Formula; Space group; Theory; Result
SrSb5; C2/m; r²SCAN+rVV10; "electrons per atom (filled shells, Sb 5s) 1.8; band centre from the Fermi level (filled shells, Sb 5s) -9.33 eV; electrons per atom (filled shells, Sb 5p) 3.4; band centre from the Fermi level (filled shells, Sb 5p) -3.10 eV"
MnAu6Zn2; C2/c; r²SCAN; "electrons per atom (filled shells, Mn 3d) 5.5; band centre from the Fermi level (filled shells, Mn 3d) -3.59 eV; electrons per atom (filled shells, Au 5d) 9.8; band centre from the Fermi level (filled shells, Au 5d) -4.84 eV; electrons per atom (filled shells, Zn 3d) 10; band centre from the Fermi level (filled shells, Zn 3d) -7.77 eV"